DFT results

r²SCAN+rVV10 gives free-standing monolayer 1H-WS2 with one W vacancy (in a periodic sheet of 80 atoms) a HOMO energy relative to the vacuum level of -5.85 eV and an E$_{LUMO}$ − E$_{vac}$ of -5.22 eV.
HSE06+rVV10 on r²SCAN+rVV10 geometries predicts that single nickel adatom on suspended monolayer MoSe$_{2}$ (1H polytype) without defects (where it lands, in a periodic sheet of 81 atoms) has a highest occupied level relative to vacuum on the atom side of -5.70 eV and an energy of the lowest unoccupied state referenced to the atom-side vacuum level of -3.78 eV.
r²SCAN+rVV10 predicts that Ga single atom + V_S(top) + V_S(bottom), nearest pair, in free-standing 1T-SnS$_{2}$ monolayer (where it lands, in a periodic sheet of 46 atoms) (remark: the spin state depends on the k-mesh) has a highest occupied level relative to vacuum on the atom side of -5.15 eV and an energy of the lowest unoccupied state referenced to the atom-side vacuum level of -5.02 eV.
HSE06+rVV10 on r²SCAN+rVV10 geometries gives single Ni atom on suspended pristine single-layer 1H-MoS$_{2}$, 4% biaxial tension applied (where it lands, in a periodic sheet of 81 atoms) a highest occupied level relative to vacuum on the atom side of -5.98 eV and an energy of the lowest unoccupied state referenced to the atom-side vacuum level of -4.81 eV.
HSE06+rVV10 on r²SCAN+rVV10 geometries predicts that one Bi atom on free-standing monolayer 1H-MoS2 with a vacancy of one Mo and all its six S neighbours (where it lands, in a periodic sheet of 74 atoms) has a highest occupied level relative to vacuum on the atom side of -5.86 eV and an energy of the lowest unoccupied state referenced to the atom-side vacuum level of -5.38 eV.
r²SCAN+rVV10 gives one Cu atom on free-standing monolayer h-BN with a single B vacancy whose 3 rim atoms are replaced by O (where it lands, in a periodic sheet of 71 atoms) a highest occupied level relative to vacuum on the atom side of -3.68 eV and an energy of the lowest unoccupied state referenced to the atom-side vacuum level of -2.15 eV.
HSE06+rVV10 on r²SCAN+rVV10 geometries predicts that single potassium adatom on suspended monolayer WS$_{2}$ (1H polytype) without defects (where it lands, in a periodic sheet of 81 atoms) (remark: the spin state depends on the k-mesh) has a highest occupied level relative to vacuum on the atom side of -2.98 eV and an energy of the lowest unoccupied state referenced to the atom-side vacuum level of -2.75 eV.
HSE06+rVV10 on r²SCAN+rVV10 geometries predicts that one Y atom on a free-standing trigonal-prismatic (1H) WS$_{2}$ monolayer missing one S atom from its upper face (where it lands from above, in a periodic sheet of 80 atoms) has a highest occupied level relative to vacuum on the atom side of -4.99 eV and an energy of the lowest unoccupied state referenced to the atom-side vacuum level of -4.02 eV.
r²SCAN+rVV10 gives lone silver adatom on suspended monolayer 1H-MoS$_{2}$ with one oxygen dopant replacing an S atom of the upper face (where it lands from above, in a periodic sheet of 81 atoms) a highest occupied level relative to vacuum on the atom side of -4.56 eV and an energy of the lowest unoccupied state referenced to the atom-side vacuum level of -4.30 eV.
HSE06+rVV10 on r²SCAN+rVV10 geometries predicts that single Mo atom on suspended pristine single-layer 1H-MoS$_{2}$, 2% biaxial tension applied (where it lands, in a periodic sheet of 81 atoms) has a highest occupied level relative to vacuum on the atom side of -5.32 eV and an energy of the lowest unoccupied state referenced to the atom-side vacuum level of -4.26 eV.
HSE06+rVV10 on r²SCAN+rVV10 geometries gives single gold adatom on suspended monolayer PtS$_{2}$ (1T polytype) without defects (where it lands, in a periodic sheet of 48 atoms) (remark: the spin state depends on the k-mesh) a highest occupied level relative to vacuum on the atom side of -5.52 eV and an energy of the lowest unoccupied state referenced to the atom-side vacuum level of -4.88 eV.
r²SCAN+rVV10 gives Mn/h-BN free-standing monolayer with a pentagon-heptagon grain boundary, tilt angle 21.8°, homoelemental B-B bonds (one Mn atom) (where it lands from above, in a periodic sheet of 96 atoms) (remark: the cell has a second, opposite boundary) a highest occupied level relative to vacuum on the atom side of -3.77 eV and an energy of the lowest unoccupied state referenced to the atom-side vacuum level of -2.45 eV.
HSE06+rVV10 on r²SCAN+rVV10 geometries gives Zn on free-standing 1L h-BN with an H-passivated single-ring hexavacancy, one H on each of its 6 edge atoms (where it lands, in a periodic sheet of 72 atoms) a highest occupied level relative to vacuum on the atom side of -6.24 eV and an energy of the lowest unoccupied state referenced to the atom-side vacuum level of -1.26 eV.
HSE06+rVV10 on r²SCAN+rVV10 geometries predicts that In on free-standing 1L h-BN with an H-passivated single-ring hexavacancy, one H on each of its 6 edge atoms (where it lands, in a periodic sheet of 72 atoms) has a highest occupied level relative to vacuum on the atom side of -3.47 eV and an energy of the lowest unoccupied state referenced to the atom-side vacuum level of -2.03 eV.
HSE06+rVV10 on r²SCAN+rVV10 geometries gives one Cr atom on free-standing monolayer h-BN with a Stone-Wales defect (where it lands from above, in a periodic sheet of 72 atoms) (remark: the atom heals the defect) a highest occupied level relative to vacuum on the atom side of -4.06 eV and an energy of the lowest unoccupied state referenced to the atom-side vacuum level of -2.14 eV.
HSE06+rVV10 on r²SCAN+rVV10 geometries gives Pd single atom + 2 V_S2 (adjacent columns) in free-standing 1H-MoS$_{2}$ monolayer (where it lands, in a periodic sheet of 77 atoms) a highest occupied level relative to vacuum on the atom side of -6.13 eV and an energy of the lowest unoccupied state referenced to the atom-side vacuum level of -4.93 eV.